Simulation summary

r²SCAN gives the (210) surface of Hf3Ge [P42/n] a surface energy σ of 2.02 J/m^2. r²SCAN predicts that HfWC2 [P63/mmc] has a V/N of 11.2 Å³ per atom. r²SCAN predicts that Ca2Pb3O8 (001) [C2/m] has a surface energy σ of 0.43 J/m^2. r2SCAN+U predicts that CrTiO3 [Cc] has a formation energy per atom of -2.75 eV atom⁻¹. HSE06 predicts that NaGa3N3H [P3m1] has a computed band-gap energy of 1.96 eV. r²SCAN predicts that Pd3Pt2In3 [Cmmm] has a degree of current spin polarization (negative when minority-spin dominated) of 0.00 %, a smallest principal plasma frequency of 4.24 eV, a free-carrier plasma frequency along the direction where it is highest of 5.01 eV, a ρλ product of 16.6 10⁻¹⁶ Ω m², a ρλ along the best axis of 14.3 10⁻¹⁶ Ω m² and a resistivity times electron mean free path along the axis where the product is largest of 18.1 10⁻¹⁶ Ω m². r2SCAN+rVV10 gives Ga2Te3 [I-42d] a mass density of 5.62 g/cm^3, a decomposition energy ΔEd (compound minus competing phases) of 14 meV per atom and a cohesive energy of 3.08 eV atom⁻¹. In the lab, Ga2Te3 (F-43m) shows a cohesive energy of 3.04 eV per atom (heats of formation). In the lab, Ga2Te3 (sphalerite, F-43m) shows a density of 5.75 g/cm³. strained cells' stresses (r2SCAN) predicts that RuP4 [P41212] (temperature: 600, bands: hse06, carriers: holes, doping: 19) has a longitudinal elastic constant supplied to AMSET of 308 GPa. Eliashberg theory (on r2SCAN's linear response, with PBEsol's spin-orbit correction) predicts that Ba4Al4SnSi3 [P-6m2] (spin-orbit: if heavy) has a ξ0 (clean limit, r2SCAN + any SOC correction) of 38 nm, a r2SCAN pairing gap variation over the Fermi surface, with spin-orbit correction if any of 27 % and an electron–phonon coupling constant times mean square phonon energy (r2SCAN, including any spin–orbit correction) of 183 meV². HSE06 gives HBO2 [Cc] a computed band-gap energy of 9.10 eV. r²SCAN gives CsB2AsO6 (120) [Pna21] (remark: perhaps lowered by a distortion) a surface energy σ of 0.44 J/m^2. r2SCAN, from the optical spectrum gives YCu3Ga2 [P6/mmm] a plasma frequency ωp of the free electrons of 5.35 eV. LDA gives ErHg2In (331) [Fm-3m] an E_vac − EF of 4.44 eV. r²SCAN gives BaLa4Ti4O15 [P-3c1] a magnetic moment of 0.00 μB/atom. r2SCAN, for the best-conducting or the mean polarisation gives Zr4Mo [P-1] a ħω_p of the lowest plasmon (most conductive polarisation or polarisation average) of 9.56 eV. r²SCAN predicts that La4TiNb4O15 [R-3c] (wavelength: 633, thickness: 10) has a CIELAB yellow-blue coordinate b* of 23, a chroma of 28, an α_sol (flat surface) of 61 %, a daylight transmittance at a film thickness of 10 nm of 81 %, a photon-energy span of the hyperbolic band of 0.00 eV and a reflectivity difference ΔR between polarisations at λ = 633 nm of 6 points. phonons alone in r2SCAN, at 300 K gives HfNb4C4N [I4/mmm] an electron λ_mfp (300 K, r2SCAN) of 2.3 nm. r2SCAN+U predicts that NbV3O6 [R3] has a V/N of 10.7 Å³ per atom. r²SCAN predicts that ZrIn2 [I41/amd] has an Allen-Dynes logarithmic average frequency ωln calculated with the r2SCAN functional of 13.9 meV and a λ⟨ω²⟩ (r2SCAN) of 59 meV². r²SCAN gives chalcopyrite AgAlSe2 (110) [I-42d] an ionisation energy of 6.08 eV. rev-vdW-DF2 predicts that InAsSe [Pnma] has a magnetic moment of 0.00 μB/atom. HSE06 gives Li6C3Br2 [P21/c] a V/N of 14.1 Å³ per atom. derived from AMSET without the carriers' screening of phonons (r2SCAN's bands fitted to HSE06's, with spin-orbit coupling), and from the phonons' Boltzmann equation (r2SCAN) predicts that CsRh5S8 [C2/m] (temperature: 300) has a maximum p-type thermoelectric figure of merit at 600 K (κL scaled from 300 K) of 0.6. r2SCAN+rVV10 predicts that MgHg2CdTe4 [I-42m] has a mass density of 6.34 g/cm^3, a decomposition energy ΔEd (compound minus competing phases) of 11 meV per atom and a cohesive energy of 2.29 eV atom⁻¹. r2SCAN+rVV10 predicts that LaY3Rh3PtSbTe3 [P63mc] has a shear modulus G of 42 GPa and a modulus of elasticity of 110 GPa. r²SCAN gives MgMnS2 (100) [P-4m2] a surface energy σ of 0.67 J/m^2. r2SCAN+U predicts that VWO4 [I41md] has a formation energy per atom of -2.31 eV atom⁻¹. PBEsol gives Ca2Mo2C3 [C2/m] a formation energy per atom of 0.00 eV atom⁻¹. a fit to the RPA's screening (on r2SCAN's bands) gives TiO(SeO3) [P212121] a screening wavenumber of 1.34 Å⁻¹. rev-vdW-DF2 predicts that LiMoOCl2F3 [C2/m] has a computed minimum direct energy gap of 1.37 eV. r²SCAN predicts that SrCa2PbSe4 [P4/mmm] has an incompressibility of 49 GPa. an independent-particle absorption spectrum (r2SCAN, shifted to HSE06's gap) gives K5V10O27F [Pm] (gap: HSE06, wavelength: 589, thickness: 500) a computed absorption onset offset E_onset − Eg of 0.08 eV, a refractive index at 589 nm of 2.10 and a birefringence Δn at 589 nm of 0.145.